Simulation summary

Q: What does binary-encounter-Bethe (BEB) theory on G0W0 levels//ωB97X-D3(BJ) give for gaseous SiCl3(NMe2) (name: trichloro(dimethylamino)silane) (remark: not checked against measurements)?
A: The electron energy at which the ionization cross section peaks is 71 eV.

Q: What does binary-encounter-Bethe (BEB) theory on G0W0 levels//ωB97X-D3(BJ) give for gaseous Al(CF3)2 (name: bis(trifluoromethyl)aluminium) (remark: not checked against measurements)?
A: The electron energy at which the ionization cross section peaks is 106 eV.

Task: estimate the binary-encounter-Bethe (BEB) theory on G0W0 levels//ωB97X-D3(BJ) result for gaseous BMe2(OiPr) (name: isopropoxydimethylborane) (remark: not checked against measurements).
Answer: electron energy at which the ionization cross section peaks 76 eV

Q: What does binary-encounter-Bethe (BEB) theory on G0W0 levels//ωB97X-D3(BJ) give for gaseous GaH2(AsH3) (name: (arsine)dihydridogallium) (remark: not checked against measurements)?
A: The electron energy at which the ionization cross section peaks is 60 eV.

Q: What does binary-encounter-Bethe (BEB) theory on G0W0 levels//ωB97X-D3(BJ) give for gaseous GaMe2(vinyl) (name: dimethyl(vinyl)gallium) (remark: not checked against measurements)?
A: The electron energy at which the ionization cross section peaks is 72 eV.

Q: What does binary-encounter-Bethe (BEB) theory on G0W0 levels//ωB97X-D3(BJ) give for gaseous Si(NEt2)(OMe)2 (name: (diethylamido)dimethoxosilicon) (remark: not checked against measurements)?
A: The electron energy at which the ionization cross section peaks is 76 eV.

Task: estimate the binary-encounter-Bethe (BEB) theory on G0W0 levels//ωB97X-D3(BJ) result for gaseous MeCH=NH (name: ethanimine) (remark: not checked against measurements).
Answer: electron energy at which the ionization cross section peaks 77 eV

Task: estimate the binary-encounter-Bethe (BEB) theory on G0W0 levels//ωB97X-D3(BJ) result for gaseous SiCpCl2 (name: dichloro(cyclopentadienyl)silicon) (remark: not checked against measurements).
Answer: electron energy at which the ionization cross section peaks 68 eV

Task: estimate the binary-encounter-Bethe (BEB) theory on G0W0 levels//ωB97X-D3(BJ) result for gaseous HCHO (name: formaldehyde) (remark: not checked against measurements).
Answer: electron energy at which the ionization cross section peaks 88 eV

Q: What does binary-encounter-Bethe (BEB) theory on G0W0 levels//ωB97X-D3(BJ) give for gaseous Ga(NEtMe)3 (name: tris(ethylmethylamido)gallium) (remark: not checked against measurements)?
A: The electron energy at which the ionization cross section peaks is 74 eV.

Q: What does binary-encounter-Bethe (BEB) theory on G0W0 levels//ωB97X-D3(BJ) give for gaseous SiF3I (name: trifluoroiodosilane) (remark: not checked against measurements)?
A: The electron energy at which the ionization cross section peaks is 83 eV.

Q: What does binary-encounter-Bethe (BEB) theory on G0W0 levels//ωB97X-D3(BJ) give for gaseous PH2Cl (name: chlorophosphine) (remark: not checked against measurements)?
A: The electron energy at which the ionization cross section peaks is 64 eV.